Relaxed structures from a DFT study of the reaction O-TaCl4* + H2O → O-TaCl3(OH)* + HCl (co-reactant's ligand exchange; following O-H* + TaCl5 → O-TaCl4* + HCl; the grafted Ta is bonded to one O and two OH of the surface) on hydroxylated α-Al2O3(0001), with 15.3 bridging OH per nm²

They can include metastable forms, forms that only their symmetry keeps from distorting, and reference structures, such as a clean host or a free molecule. Many lattices were held, and may come from another functional. Learned potentials proposed many of the starting structures, and made any amorphous part.

A slab (49 Al, 4 Cl, 22 H, 85 O and 1 Ta atoms), relaxed in r2SCAN+rVV10 with the first 35 atoms held:
161
Lattice="12.5758 0 0 -6.2879 10.891 0 0 0 25" pbc="T T F"
Al 0.001 0 6
Al 8.085 1.556 6
Al 3.594 3.112 6
Al -0.897 4.668 6
Al 7.187 6.224 6
Al 2.696 7.78 6
Al -1.796 9.335 6
O 11.002 0.59 6.137
O 1.299 1.069 6.137
O 3.871 1.453 6.137
O 6.511 2.146 6.137
O 9.383 2.625 6.137
O -0.621 3.009 6.137
O 2.019 3.702 6.137
O 4.892 4.181 6.137
O 7.464 4.565 6.137
O -2.472 5.258 6.137
O 0.401 5.737 6.137
O 2.972 6.121 6.137
O 5.612 6.814 6.137
O -4.091 7.293 6.137
O -1.519 7.677 6.137
O 1.121 8.369 6.137
O 3.994 8.848 6.137
O 6.565 9.233 6.137
O -3.37 9.925 6.137
O -0.498 10.404 6.137
O 2.074 10.789 6.137
Al 5.391 1.038 7.002
Al 0.899 2.594 7.002
Al 8.984 4.149 7.002
Al 4.492 5.705 7.002
Al 0.001 7.261 7.002
Al -4.491 8.817 7.002
Al 3.594 10.373 7.002
Al 2.696 0.516 7.279
Al 10.779 2.073 7.279
Al 6.291 3.63 7.279
Al 1.796 5.187 7.276
Al -2.696 6.743 7.278
Al 5.392 8.299 7.278
Al 0.899 9.857 7.279
O 4.278 0.07 8.278
O 6.788 0.563 8.279
O 9.598 0.933 8.277
O -0.215 1.624 8.28
O 2.296 2.119 8.277
O 5.11 2.492 8.279
O 7.871 3.178 8.282
O 10.384 3.665 8.279
O 0.614 4.044 8.281
O 3.376 4.733 8.281
O 5.887 5.221 8.278
O 8.702 5.595 8.278
O -1.114 6.291 8.277
O 1.396 6.784 8.278
O 4.207 7.153 8.273
O 6.974 7.842 8.274
O -3.092 8.338 8.272
O -0.283 8.713 8.278
O 2.475 9.405 8.276
O 4.992 9.895 8.271
O -4.773 10.265 8.271
Al 3.601 3.107 9.138
Al -0.907 4.666 9.145
Al 2.697 7.788 9.142
Al -6.284 10.885 9.149
Al 8.088 1.557 9.159
Al 7.191 6.22 9.151
Al -1.8 9.338 9.152
Al 5.394 1.037 9.613
Al 0.894 2.576 9.604
Al 8.978 4.146 9.619
Al 4.501 5.709 9.6
Al -0.014 7.278 9.601
Al -4.488 8.812 9.606
Al 3.594 10.381 9.609
O 1.116 0.947 10.445
O 3.861 1.681 10.448
O 0.207 5.631 10.449
O 2.966 6.344 10.444
O 5.808 6.701 10.441
O 3.809 8.74 10.439
O 6.567 9.449 10.45
O 8.362 0.129 10.46
O 11.19 0.477 10.459
O 6.691 2.041 10.474
O 9.206 2.521 10.474
O -0.593 3.234 10.489
O 2.193 3.606 10.468
O 4.676 4.088 10.49
O 7.455 4.784 10.467
O -2.278 5.136 10.461
O 8.304 7.179 10.458
O -1.529 7.902 10.452
O 1.308 8.246 10.478
O -3.18 9.808 10.457
O -0.677 10.295 10.463
Al 1.781 5.218 11.26
Al 2.696 0.499 11.388
Al 10.792 2.06 11.418
Al 6.282 3.63 11.419
Al -2.699 6.733 11.388
Al 5.403 8.292 11.38
Al 0.912 9.867 11.395
Al 8.07 1.587 11.732
Al 3.558 3.107 11.697
Al -0.895 4.653 11.722
Al 7.156 6.239 11.716
Al 2.714 7.82 11.715
Al -1.796 9.342 11.72
Al 6.27 10.887 11.715
O 2.392 2.005 12.529
O -1.297 6.206 12.506
O 4.241 7.303 12.48
O 6.935 0.452 12.599
O 9.605 1.105 12.577
O -0.416 1.503 12.613
O 5.074 2.685 12.574
O 7.651 3.102 12.632
O -1.983 3.536 12.628
O 6.004 5.124 12.594
O 8.688 5.764 12.576
O 6.77 7.763 12.608
O -2.939 8.22 12.594
H 7.515 8.388 12.635
O -0.242 8.868 12.559
O 2.282 9.323 12.608
O 5.125 9.765 12.574
O -4.765 10.424 12.562
O -2.222 10.866 12.61
H 4.812 0.597 12.665
H 0.36 2.077 12.707
H 8.389 3.734 12.679
O 0.701 4.401 12.717
O 3.099 4.705 12.667
H 3.882 5.303 12.729
O 1.587 6.648 12.652
H 0.695 7.061 12.661
H 3.039 9.933 12.668
H 2.641 1.85 13.449
H 4.345 7.348 13.437
H 5.42 9.491 13.446
H 7.281 0.191 13.458
H 9.781 1.361 13.484
H 5.167 2.867 13.512
H -1.6 3.313 13.491
H 6.306 4.884 13.475
H 8.781 6.04 13.489
H -1.257 6.315 13.463
H -2.676 8.067 13.504
H -0.089 9.068 13.486
H -4.609 10.677 13.474
Ta 1.59 4.99 14.295
Cl 3.362 6.438 15.134
Cl 0.042 6.662 15.109
Cl 3.063 3.2 15.16
Cl -0.123 3.44 15.238
O 1.604 5.055 16.774
H 0.945 4.369 16.972
H 2.461 4.674 17.013

A slab (49 Al, 4 Cl, 22 H, 85 O and 1 Ta atoms), relaxed in r2SCAN+rVV10 with the first 35 atoms held:
161
Lattice="12.5758 0 0 -6.2879 10.891 0 0 0 25" pbc="T T F"
Al 0.001 0 6
Al 8.085 1.556 6
Al 3.594 3.112 6
Al -0.897 4.668 6
Al 7.187 6.224 6
Al 2.696 7.78 6
Al -1.796 9.335 6
O 11.002 0.59 6.137
O 1.299 1.069 6.137
O 3.871 1.453 6.137
O 6.511 2.146 6.137
O 9.383 2.625 6.137
O -0.621 3.009 6.137
O 2.019 3.702 6.137
O 4.892 4.181 6.137
O 7.464 4.565 6.137
O -2.472 5.258 6.137
O 0.401 5.737 6.137
O 2.972 6.121 6.137
O 5.612 6.814 6.137
O -4.091 7.293 6.137
O -1.519 7.677 6.137
O 1.121 8.369 6.137
O 3.994 8.848 6.137
O 6.565 9.233 6.137
O -3.37 9.925 6.137
O -0.498 10.404 6.137
O 2.074 10.789 6.137
Al 5.391 1.038 7.002
Al 0.899 2.594 7.002
Al 8.984 4.149 7.002
Al 4.492 5.705 7.002
Al 0.001 7.261 7.002
Al -4.491 8.817 7.002
Al 3.594 10.373 7.002
Al 2.696 0.515 7.279
Al 10.778 2.073 7.28
Al 6.292 3.63 7.278
Al 1.796 5.188 7.274
Al -2.696 6.744 7.278
Al 5.394 8.299 7.279
Al 0.898 9.858 7.279
O 4.279 0.069 8.28
O 6.789 0.561 8.279
O 9.599 0.931 8.278
O -0.216 1.624 8.284
O 2.294 2.117 8.275
O 5.11 2.491 8.276
O 7.871 3.176 8.278
O 10.384 3.662 8.275
O 0.612 4.046 8.286
O 3.375 4.733 8.28
O 5.885 5.222 8.277
O 8.701 5.595 8.273
O -1.11 6.294 8.272
O 1.398 6.784 8.28
O 4.207 7.154 8.272
O 6.973 7.843 8.274
O -3.09 8.337 8.274
O -0.283 8.713 8.282
O 2.476 9.407 8.277
O 4.992 9.897 8.275
O -4.772 10.266 8.273
Al 3.601 3.104 9.132
Al -0.915 4.669 9.138
Al 2.699 7.793 9.138
Al 8.089 1.558 9.158
Al 7.193 6.219 9.154
Al -1.802 9.337 9.159
Al -6.282 10.882 9.156
Al 5.395 1.031 9.613
Al 0.886 2.573 9.603
Al 8.978 4.146 9.621
Al 4.508 5.711 9.595
Al -0.013 7.286 9.598
Al -4.488 8.807 9.61
Al 3.598 10.387 9.613
O 3.864 1.679 10.447
O -2.269 5.153 10.433
O 2.971 6.348 10.441
O 5.804 6.702 10.444
O 3.814 8.742 10.443
O 8.364 0.128 10.465
O 11.192 0.481 10.476
O 1.117 0.95 10.453
O 6.687 2.037 10.469
O 9.202 2.515 10.467
O -0.596 3.235 10.5
O 2.196 3.599 10.456
O 4.674 4.086 10.485
O 7.444 4.779 10.453
O 0.204 5.644 10.456
O 8.301 7.174 10.456
O -1.522 7.893 10.465
O 1.312 8.249 10.478
O 6.567 9.452 10.452
O -3.176 9.804 10.456
O -0.676 10.291 10.467
Al 1.789 5.21 11.216
Al 2.703 0.492 11.386
Al 10.789 2.063 11.445
Al 6.277 3.63 11.408
Al -2.7 6.726 11.396
Al 5.409 8.293 11.386
Al 0.912 9.871 11.402
Al 8.07 1.59 11.728
Al 3.563 3.104 11.691
Al -0.894 4.668 11.709
Al 7.161 6.237 11.725
Al 2.719 7.832 11.709
Al -1.794 9.329 11.735
Al 6.275 10.889 11.727
O 2.403 2.006 12.53
O 8.696 5.757 12.536
O 4.232 7.308 12.495
O 6.935 0.458 12.6
O 9.601 1.121 12.595
O -0.393 1.51 12.643
H 0.384 2.091 12.643
O 5.071 2.686 12.579
O 7.638 3.106 12.617
O -1.967 3.546 12.573
H 8.339 3.779 12.632
O 3.116 4.716 12.643
O 6.001 5.124 12.59
O -1.29 6.193 12.582
O 1.577 6.661 12.642
O 6.764 7.763 12.605
O -2.946 8.213 12.585
H 7.525 8.368 12.643
O -0.233 8.865 12.565
O 2.283 9.326 12.613
O 5.129 9.769 12.584
O -4.754 10.421 12.555
O -2.218 10.862 12.611
H 4.82 0.588 12.664
O 0.716 4.383 12.676
H 3.908 5.305 12.698
H 0.679 7.075 12.659
H 3.039 9.936 12.68
H 2.65 1.84 13.447
H 7.274 0.202 13.463
H 9.761 1.396 13.501
H 5.215 2.869 13.509
H 10.292 3.707 13.478
H 6.289 4.909 13.483
H 8.876 5.711 13.489
H -1.591 6.046 13.493
H 4.348 7.352 13.451
H -2.749 8.006 13.502
H -0.093 9.055 13.495
H 5.431 9.48 13.45
H -4.568 10.622 13.473
Ta 1.599 5.08 14.191
H -0.007 3.089 15.02
O 0.034 4.036 15.22
Cl -2.729 4.843 15.241
Cl 3.468 6.257 15.179
Cl 2.655 3.21 15.259
H -0.937 4.396 15.262
Cl 0.329 6.743 15.258

A slab (49 Al, 4 Cl, 22 H, 85 O and 1 Ta atoms), relaxed in r2SCAN+rVV10 with the first 35 atoms held:
161
Lattice="12.5758 0 0 -6.2879 10.891 0 0 0 25" pbc="T T F"
Al 0.001 0 6
Al 8.085 1.556 6
Al 3.594 3.112 6
Al -0.897 4.668 6
Al 7.187 6.224 6
Al 2.696 7.78 6
Al -1.796 9.335 6
O 11.002 0.59 6.137
O 1.299 1.069 6.137
O 3.871 1.453 6.137
O 6.511 2.146 6.137
O 9.383 2.625 6.137
O -0.621 3.009 6.137
O 2.019 3.702 6.137
O 4.892 4.181 6.137
O 7.464 4.565 6.137
O -2.472 5.258 6.137
O 0.401 5.737 6.137
O 2.972 6.121 6.137
O 5.612 6.814 6.137
O -4.091 7.293 6.137
O -1.519 7.677 6.137
O 1.121 8.369 6.137
O 3.994 8.848 6.137
O 6.565 9.233 6.137
O -3.37 9.925 6.137
O -0.498 10.404 6.137
O 2.074 10.789 6.137
Al 5.391 1.038 7.002
Al 0.899 2.594 7.002
Al 8.984 4.149 7.002
Al 4.492 5.705 7.002
Al 0.001 7.261 7.002
Al -4.491 8.817 7.002
Al 3.594 10.373 7.002
Al 2.696 0.516 7.279
Al 10.779 2.073 7.279
Al 6.292 3.63 7.279
Al 1.797 5.187 7.273
Al -2.696 6.744 7.278
Al 5.393 8.299 7.278
Al 0.898 9.858 7.279
O 4.278 0.07 8.279
O 6.788 0.562 8.28
O 9.599 0.933 8.278
O -0.214 1.623 8.28
O 2.296 2.117 8.275
O 5.111 2.492 8.279
O 7.871 3.177 8.283
O 10.383 3.664 8.276
O 0.614 4.046 8.28
O 3.377 4.733 8.28
O 5.888 5.222 8.279
O 8.701 5.594 8.277
O -1.114 6.291 8.274
O 1.397 6.783 8.278
O 4.208 7.153 8.272
O 6.973 7.843 8.274
O -3.091 8.338 8.273
O -0.284 8.713 8.28
O 2.476 9.406 8.276
O 4.991 9.895 8.273
O -4.773 10.265 8.272
Al 3.602 3.105 9.136
Al -0.91 4.666 9.136
Al 2.698 7.79 9.139
Al 8.088 1.556 9.161
Al 7.192 6.222 9.154
Al -1.802 9.34 9.16
Al -6.283 10.882 9.153
Al 5.395 1.034 9.617
Al 0.892 2.571 9.6
Al 8.975 4.146 9.618
Al 4.506 5.709 9.599
Al -0.015 7.286 9.596
Al -4.487 8.812 9.609
Al 3.596 10.382 9.611
O 1.117 0.948 10.45
O 0.198 5.642 10.449
O 2.968 6.345 10.441
O 5.806 6.701 10.447
O 3.812 8.739 10.443
O 8.364 0.13 10.462
O 11.192 0.478 10.465
O 3.865 1.681 10.452
O 6.691 2.041 10.477
O 9.207 2.522 10.476
O -0.597 3.235 10.48
O 2.197 3.6 10.451
O 4.678 4.087 10.49
O 7.455 4.783 10.468
O -2.279 5.138 10.457
O 8.301 7.175 10.452
O -1.525 7.894 10.459
O 1.311 8.248 10.473
O 6.567 9.45 10.454
O -3.177 9.808 10.455
O -0.677 10.291 10.466
Al 1.783 5.206 11.222
Al 2.701 0.496 11.392
Al 10.793 2.063 11.418
Al 6.283 3.632 11.421
Al -2.7 6.737 11.391
Al 5.405 8.29 11.389
Al 0.911 9.87 11.399
Al 12.56 0 11.722
Al 8.072 1.589 11.736
Al 3.56 3.11 11.698
Al -0.902 4.659 11.703
Al 7.167 6.238 11.722
Al 2.713 7.824 11.71
Al -1.799 9.331 11.739
O 2.397 2.01 12.53
O 4.229 7.305 12.497
O 6.935 0.455 12.6
O 9.609 1.111 12.58
O -0.409 1.515 12.622
O 5.071 2.693 12.586
O 7.65 3.105 12.634
O -1.981 3.545 12.624
O 3.093 4.71 12.645
O 6.006 5.128 12.591
O 8.699 5.768 12.582
O -1.281 6.197 12.566
O 1.561 6.654 12.634
H 0.667 7.073 12.639
O 6.771 7.763 12.61
O -2.946 8.212 12.575
H 7.522 8.382 12.631
O -0.234 8.866 12.553
O 2.282 9.323 12.608
O 5.128 9.767 12.581
O -4.761 10.426 12.561
O -2.221 10.864 12.614
H 4.815 0.591 12.669
H 0.373 2.086 12.684
H 8.38 3.746 12.682
O 0.702 4.377 12.657
H 3.875 5.309 12.714
H 3.041 9.931 12.67
H 7.263 0.183 13.461
H 9.781 1.357 13.491
H 2.61 1.87 13.461
H 5.188 2.876 13.52
H -1.607 3.326 13.49
H 6.293 4.9 13.48
H -1.6 6.066 13.464
H 8.831 6.051 13.494
H 4.328 7.351 13.455
H -2.806 8.016 13.51
H -0.084 8.996 13.492
H 5.425 9.489 13.451
H -4.586 10.651 13.476
Ta 1.535 5.073 14.206
O -2.74 6.848 15.116
Cl 3.41 6.298 15.181
Cl 0.378 6.956 15.245
Cl 2.708 3.267 15.25
Cl -0.288 3.987 15.352
H -1.814 6.774 15.421
H -3.281 6.748 15.906

A slab (49 Al, 4 Cl, 22 H, 85 O and 1 Ta atoms), relaxed in r2SCAN+rVV10 with the first 35 atoms held:
161
Lattice="12.5758 0 0 -6.2879 10.891 0 0 0 25" pbc="T T F"
Al 0.001 0 6
Al 8.085 1.556 6
Al 3.594 3.112 6
Al -0.897 4.668 6
Al 7.187 6.224 6
Al 2.696 7.78 6
Al -1.796 9.335 6
O 11.002 0.59 6.137
O 1.299 1.069 6.137
O 3.871 1.453 6.137
O 6.511 2.146 6.137
O 9.383 2.625 6.137
O -0.621 3.009 6.137
O 2.019 3.702 6.137
O 4.892 4.181 6.137
O 7.464 4.565 6.137
O -2.472 5.258 6.137
O 0.401 5.737 6.137
O 2.972 6.121 6.137
O 5.612 6.814 6.137
O -4.091 7.293 6.137
O -1.519 7.677 6.137
O 1.121 8.369 6.137
O 3.994 8.848 6.137
O 6.565 9.233 6.137
O -3.37 9.925 6.137
O -0.498 10.404 6.137
O 2.074 10.789 6.137
Al 5.391 1.038 7.002
Al 0.899 2.594 7.002
Al 8.984 4.149 7.002
Al 4.492 5.705 7.002
Al 0.001 7.261 7.002
Al -4.491 8.817 7.002
Al 3.594 10.373 7.002
Al 2.696 0.517 7.279
Al 10.778 2.072 7.279
Al 6.291 3.63 7.28
Al 1.797 5.187 7.273
Al -2.697 6.744 7.278
Al 5.393 8.299 7.279
Al 0.899 9.858 7.278
O 4.277 0.07 8.28
O 6.788 0.562 8.279
O 9.599 0.932 8.277
O -0.214 1.622 8.28
O 2.296 2.117 8.277
O 5.11 2.491 8.279
O 7.871 3.177 8.28
O 10.382 3.666 8.276
O 0.615 4.045 8.279
O 3.376 4.733 8.28
O 5.888 5.222 8.278
O 8.702 5.597 8.277
O -1.115 6.292 8.274
O 1.396 6.783 8.279
O 4.207 7.153 8.272
O 6.975 7.843 8.275
O -3.091 8.338 8.274
O -0.284 8.712 8.28
O 2.476 9.404 8.277
O 4.991 9.894 8.274
O -4.772 10.265 8.273
Al 3.602 3.106 9.143
Al -0.909 4.666 9.133
Al 2.698 7.788 9.139
Al 8.088 1.556 9.16
Al 7.192 6.222 9.154
Al -1.802 9.34 9.155
Al -6.284 10.882 9.153
Al 5.395 1.038 9.617
Al 0.893 2.571 9.601
Al 8.973 4.146 9.618
Al 4.507 5.707 9.6
Al -0.015 7.284 9.596
Al -4.488 8.813 9.61
Al 3.595 10.38 9.61
O 0.196 5.638 10.445
O 2.968 6.343 10.445
O 5.805 6.706 10.441
O 3.811 8.736 10.445
O 8.364 0.127 10.46
O 11.192 0.476 10.463
O 1.117 0.949 10.451
O 3.866 1.68 10.458
O 6.691 2.041 10.474
O 9.208 2.519 10.468
O -0.602 3.234 10.474
O 2.196 3.596 10.457
O 4.673 4.085 10.485
O 7.456 4.786 10.463
O -2.284 5.143 10.461
O 8.305 7.182 10.464
O -1.525 7.896 10.462
O 1.31 8.246 10.474
O 6.567 9.45 10.455
O -3.177 9.808 10.461
O -0.675 10.292 10.462
Al 1.781 5.201 11.223
Al 2.7 0.502 11.395
Al 10.79 2.059 11.414
Al 6.278 3.632 11.432
Al -2.701 6.74 11.396
Al 5.404 8.289 11.389
Al 0.915 9.869 11.397
Al 12.559 -0.001 11.721
Al 8.071 1.589 11.732
Al 3.571 3.111 11.712
Al -0.915 4.655 11.696
Al 7.154 6.23 11.721
Al 2.712 7.819 11.711
Al -1.791 9.347 11.725
O 2.4 2.011 12.54
O 4.226 7.301 12.505
O 6.934 0.452 12.593
O 9.608 1.104 12.575
O -0.413 1.514 12.62
O 5.074 2.702 12.605
O 7.656 3.098 12.625
O -1.995 3.541 12.611
O 0.681 4.368 12.647
O 6.008 5.126 12.571
O 8.695 5.775 12.588
O -1.28 6.201 12.557
O 1.554 6.649 12.631
H 0.667 7.083 12.628
O 6.768 7.76 12.612
O -2.929 8.223 12.605
H 7.512 8.387 12.637
O -0.236 8.865 12.554
O 2.28 9.317 12.61
O 5.128 9.765 12.581
O -4.763 10.425 12.563
O -2.219 10.868 12.615
H 4.805 0.611 12.68
H 0.368 2.086 12.688
H 8.383 3.74 12.687
O 3.078 4.706 12.662
H 3.852 5.315 12.723
H 3.037 9.928 12.672
H 7.253 0.199 13.464
H 9.782 1.358 13.484
H 2.63 1.861 13.464
H 5.237 2.974 13.522
H -1.629 3.336 13.484
H 6.205 4.879 13.488
H -1.462 6.118 13.497
H 8.721 6.072 13.5
H 4.333 7.363 13.46
H -2.629 8.062 13.502
H -0.07 9.022 13.487
H 5.428 9.49 13.451
H -4.595 10.662 13.477
Ta 1.472 5.068 14.205
O 5.754 4.078 15.085
Cl 3.373 6.287 15.221
Cl 0.298 6.913 15.198
Cl 2.594 3.26 15.293
Cl -0.38 3.961 15.307
H 4.956 4.551 15.378
H 6.133 3.672 15.87

A slab (49 Al, 4 Cl, 22 H, 85 O and 1 Ta atoms), relaxed in r2SCAN+rVV10 with the first 35 atoms held:
161
Lattice="12.5758 0 0 -6.2879 10.891 0 0 0 25" pbc="T T F"
Al 0.001 0 6
Al 8.085 1.556 6
Al 3.594 3.112 6
Al -0.897 4.668 6
Al 7.187 6.224 6
Al 2.696 7.78 6
Al -1.796 9.335 6
O 11.002 0.59 6.137
O 1.299 1.069 6.137
O 3.871 1.453 6.137
O 6.511 2.146 6.137
O 9.383 2.625 6.137
O -0.621 3.009 6.137
O 2.019 3.702 6.137
O 4.892 4.181 6.137
O 7.464 4.565 6.137
O -2.472 5.258 6.137
O 0.401 5.737 6.137
O 2.972 6.121 6.137
O 5.612 6.814 6.137
O -4.091 7.293 6.137
O -1.519 7.677 6.137
O 1.121 8.369 6.137
O 3.994 8.848 6.137
O 6.565 9.233 6.137
O -3.37 9.925 6.137
O -0.498 10.404 6.137
O 2.074 10.788 6.137
Al 5.39 1.038 7.002
Al 0.899 2.594 7.002
Al 8.984 4.149 7.002
Al 4.492 5.705 7.002
Al 0.001 7.261 7.002
Al -4.49 8.817 7.002
Al 3.594 10.373 7.002
Al 2.696 0.516 7.279
Al 10.778 2.073 7.281
Al 6.292 3.63 7.279
Al 1.796 5.187 7.274
Al -2.696 6.744 7.278
Al 5.393 8.299 7.279
Al 0.898 9.858 7.279
O 4.276 0.071 8.278
O 6.789 0.563 8.279
O 9.598 0.932 8.281
O -0.215 1.622 8.281
O 2.295 2.117 8.275
O 5.11 2.492 8.277
O 7.873 3.178 8.283
O 10.383 3.665 8.278
O 0.614 4.044 8.279
O 3.377 4.733 8.28
O 5.889 5.222 8.279
O 8.703 5.596 8.279
O -1.116 6.292 8.274
O 1.397 6.785 8.277
O 4.208 7.153 8.272
O 6.974 7.842 8.276
O -3.092 8.339 8.273
O -0.284 8.712 8.279
O 2.475 9.405 8.277
O 4.991 9.894 8.274
O -4.774 10.265 8.273
Al 3.601 3.105 9.135
Al -0.908 4.667 9.139
Al 2.697 7.79 9.137
Al 8.087 1.556 9.166
Al 7.195 6.221 9.153
Al -1.802 9.341 9.156
Al 6.291 10.882 9.154
Al 5.396 1.037 9.615
Al 0.891 2.572 9.603
Al 8.978 4.143 9.621
Al 4.507 5.707 9.596
Al -0.017 7.285 9.598
Al -4.487 8.813 9.61
Al 3.593 10.38 9.612
O 0.2 5.634 10.433
O 2.967 6.344 10.437
O 5.806 6.7 10.447
O 3.811 8.735 10.445
O 8.361 0.123 10.467
O 11.191 0.475 10.465
O 1.118 0.949 10.454
O 3.862 1.681 10.451
O 6.694 2.044 10.469
O 9.208 2.52 10.481
O -0.599 3.232 10.482
O 2.197 3.599 10.457
O 4.681 4.086 10.484
O 7.457 4.785 10.469
O -2.28 5.136 10.466
O 8.305 7.179 10.463
O -1.527 7.899 10.456
O 1.309 8.248 10.48
O 6.567 9.448 10.456
O -3.18 9.808 10.46
O -0.679 10.292 10.454
Al 1.775 5.211 11.224
Al 2.7 0.499 11.397
Al 10.792 2.059 11.426
Al 6.287 3.628 11.42
Al -2.695 6.737 11.396
Al 5.404 8.287 11.388
Al 0.901 9.869 11.405
Al 8.069 1.581 11.746
Al 3.567 3.108 11.693
Al -0.9 4.654 11.71
Al 7.161 6.236 11.719
Al 2.711 7.802 11.704
Al -1.787 9.341 11.727
Al 6.272 10.887 11.72
O -1.278 6.207 12.52
O 4.231 7.289 12.5
O 6.924 0.455 12.579
O 9.611 1.104 12.578
O -0.412 1.504 12.621
O 2.409 2.017 12.558
O 5.078 2.692 12.577
O 7.652 3.103 12.633
O -1.968 3.54 12.644
O 0.708 4.37 12.647
O 3.111 4.723 12.628
O 6.007 5.125 12.593
O 8.695 5.766 12.583
O 1.563 6.648 12.638
O 6.769 7.76 12.612
O -2.935 8.22 12.599
H 7.515 8.385 12.641
O -0.239 8.882 12.575
O 2.316 9.317 12.607
O 5.127 9.761 12.581
H 3.072 9.936 12.627
O -4.762 10.427 12.566
O -2.219 10.869 12.607
H 4.818 0.597 12.659
H 0.367 2.076 12.71
H 8.39 3.734 12.687
H 3.889 5.329 12.69
H 0.67 7.063 12.653
H 7.068 0.248 13.511
H 9.766 1.316 13.501
H 2.683 1.853 13.469
H 5.167 2.881 13.515
H -1.581 3.298 13.497
H 6.294 4.884 13.478
H 8.773 6.049 13.496
H -1.295 6.26 13.481
H 4.324 7.361 13.456
H -2.655 8.073 13.506
H -0.086 9.156 13.497
H 5.426 9.492 13.453
H -4.602 10.67 13.48
Ta 1.604 4.954 14.208
H 1.706 9.381 14.277
O 1.049 9.752 14.906
Cl 3.139 3.383 15.212
Cl 0.065 6.53 15.206
Cl 3.192 6.506 15.216
Cl 0.093 3.476 15.326
H 1.014 9.138 15.647

A slab (49 Al, 3 Cl, 21 H, 85 O and 1 Ta atoms), relaxed in r2SCAN+rVV10 with the first 35 atoms held:
159
Lattice="12.5758 0 0 -6.2879 10.891 0 0 0 25" pbc="T T F"
Al 0.001 0 6
Al 8.085 1.556 6
Al 3.594 3.112 6
Al -0.897 4.668 6
Al 7.187 6.224 6
Al 2.696 7.78 6
Al -1.796 9.335 6
O 11.002 0.59 6.137
O 1.299 1.069 6.137
O 3.871 1.453 6.137
O 6.511 2.146 6.137
O 9.383 2.625 6.137
O -0.621 3.009 6.137
O 2.019 3.702 6.137
O 4.892 4.181 6.137
O 7.464 4.565 6.137
O -2.472 5.258 6.137
O 0.401 5.737 6.137
O 2.972 6.121 6.137
O 5.612 6.814 6.137
O -4.091 7.293 6.137
O -1.519 7.677 6.137
O 1.121 8.369 6.137
O 3.994 8.848 6.137
O 6.565 9.233 6.137
O -3.37 9.925 6.137
O -0.498 10.404 6.137
O 2.074 10.789 6.137
Al 5.391 1.038 7.002
Al 0.899 2.594 7.002
Al 8.984 4.149 7.002
Al 4.492 5.705 7.002
Al 0.001 7.261 7.002
Al -4.491 8.817 7.002
Al 3.594 10.373 7.002
Al 2.695 0.516 7.279
Al 10.779 2.073 7.28
Al 6.291 3.63 7.279
Al 1.796 5.187 7.273
Al -2.696 6.744 7.278
Al 5.393 8.299 7.279
Al 0.899 9.857 7.279
O 4.278 0.07 8.279
O 6.788 0.562 8.28
O 9.599 0.933 8.278
O -0.215 1.621 8.28
O 2.296 2.115 8.274
O 5.11 2.491 8.278
O 7.871 3.177 8.283
O 10.382 3.666 8.278
O 0.613 4.043 8.276
O 3.378 4.733 8.276
O 5.889 5.223 8.279
O 8.702 5.596 8.279
O -1.117 6.292 8.273
O 1.397 6.784 8.275
O 4.209 7.154 8.272
O 6.974 7.843 8.276
O -3.093 8.339 8.274
O -0.284 8.714 8.279
O 2.477 9.405 8.277
O 4.992 9.894 8.275
O -4.773 10.265 8.274
Al 3.599 3.106 9.134
Al -0.907 4.667 9.138
Al 2.698 7.787 9.141
Al 8.089 1.556 9.16
Al 7.193 6.223 9.153
Al -1.802 9.339 9.155
Al -6.284 10.883 9.154
Al 5.394 1.036 9.616
Al 0.892 2.572 9.601
Al 8.978 4.147 9.619
Al 4.506 5.709 9.597
Al -0.017 7.283 9.596
Al -4.488 8.815 9.611
Al 3.596 10.378 9.612
O 2.199 3.603 10.443
O 0.199 5.634 10.431
O 2.97 6.345 10.436
O 5.805 6.702 10.449
O 3.811 8.736 10.449
O 8.364 0.128 10.461
O 11.191 0.476 10.464
O 1.118 0.95 10.453
O 3.864 1.68 10.454
O 6.691 2.04 10.476
O 9.206 2.522 10.477
O -0.602 3.232 10.478
O 4.683 4.085 10.482
O 7.456 4.786 10.468
O -2.281 5.139 10.466
O 8.304 7.181 10.463
O -1.529 7.901 10.455
O 1.309 8.248 10.472
O 6.567 9.449 10.458
O -3.179 9.811 10.463
O -0.676 10.294 10.464
Al 1.776 5.209 11.223
Al 2.7 0.503 11.405
Al 10.792 2.061 11.418
Al 6.284 3.631 11.418
Al -2.696 6.736 11.395
Al 5.399 8.29 11.395
Al 0.913 9.866 11.396
Al 8.071 1.586 11.735
Al 3.564 3.112 11.69
Al -0.902 4.655 11.71
Al 7.159 6.24 11.718
Al 2.707 7.813 11.715
Al -1.793 9.343 11.724
Al 6.271 10.89 11.721
O 2.402 2.02 12.534
O -1.286 6.206 12.523
O 4.225 7.297 12.512
O 6.936 0.451 12.599
O 9.607 1.107 12.58
O -0.411 1.512 12.62
O 5.073 2.69 12.583
O 7.651 3.103 12.633
O -1.979 3.539 12.637
O 0.687 4.357 12.643
O 3.106 4.707 12.624
O 6.006 5.126 12.591
O 8.691 5.765 12.581
O 1.575 6.636 12.623
H 0.683 7.05 12.641
O 6.767 7.761 12.615
O -2.936 8.221 12.599
H 7.511 8.388 12.642
O -0.239 8.865 12.557
O 2.279 9.318 12.609
O 5.127 9.766 12.583
O -4.763 10.427 12.569
O -2.218 10.863 12.618
H 4.811 0.599 12.677
H 0.365 2.092 12.681
H 8.388 3.736 12.681
H 3.872 5.326 12.691
H 3.037 9.926 12.67
H 7.276 0.183 13.458
H 9.778 1.36 13.489
H 2.593 1.986 13.48
H 5.174 2.902 13.513
H -1.591 3.306 13.492
H 6.296 4.896 13.478
H 8.781 6.039 13.495
H -1.261 6.292 13.483
H 4.315 7.359 13.47
H -2.665 8.064 13.506
H -0.076 9.035 13.488
H 5.422 9.494 13.456
H -4.599 10.686 13.477
Ta 1.578 4.957 14.204
O 2.656 3.457 14.828
Cl 3.312 6.295 15.248
Cl 0.141 6.67 15.178
Cl -0.058 3.638 15.447
H 2.318 3.063 15.642
